## tetragonal potassium nickel trifluoride in I4/mcm, no. 140
DFT-r2SCAN results
remark: not the ground state
net moment: 0.40 μB/atom